Simulation summary

Within DFT-PBEsol, intermetallic CrMn$_{2}$Ni in Fm$\bar{3}$m (+1.2% biaxial strain in the (001) plane) (remark: doubtful; without LO-TO splitting) is found to have a highest zone-center phonon of 260 cm-1.
Within EV93, magnesium molybdenum nitride (MgMoN$_{2}$) in P6$_{3}$/mmc (+1.6% uniaxial strain along [11-20]) is found to have a calculated smallest direct gap of 1.552 eV.